First-principles data

monoclinic Cr2PdTe4 (C2/m); PBEsol (remark: not the ground state); average distance from the Cr site to its 6 nearest neighbors: 2.694 Å
monoclinic CrSc3N4 (P2/c); r2SCAN (remark: not the ground state); average distance from the Cr site to its 6 nearest neighbors: 2.167 Å
monoclinic chromous bromide (C2/m); rVV10; average distance from the Cr site to its 6 nearest neighbors: 2.728 Å